Simulation summary

In₄Ga₂P₃Sb₃ (P3m1, No. 156), at the lattice parameters of In₄Ga₂As₃Sb₃
functional: PBEsol
average nearest-neighbor distance: 2.610 Å
average nearest-neighbor distance at the 4-coordinate P site: 2.588 Å

MoSeTe (R3m, No. 160), +3% shear deformation between [11̄00] and [0001]
functional: PBE+D3(BJ)
average nearest-neighbor distance: 2.591 Å
shortest Mo nearest-neighbour distance: 2.532 Å
d_max from Mo to its first coordination shell: 2.717 Å

ScB2N3 (P63/mcm), on the lattice of AlB2N3
functional: rev-vdW-DF2
average nearest-neighbor distance: 1.501 Å
average nearest-neighbor distance at the 3-coordinate Sc site: 1.967 Å

Pd₂InBi (Pmn2₁, No. 31), at the lattice parameters of Pd₂InSb
functional: r2SCAN
average nearest-neighbor distance: 2.687 Å
average nearest-neighbor distance at the 6-coordinate Bi site: 2.791 Å